Computed values

At the band alignment (HSE06, as a correction to r2SCAN+rVV10) level, the (010) surface of DyAlO3 (Pnma) (against: CdTe) (remark: about 0.4 eV less on a face of like energy; 4f levels left out) shows a barrier for holes from CdTe by HSE06 at the most stable face of 2.14 eV and a limiting barrier from CdTe by HSE06 of 2.14 eV.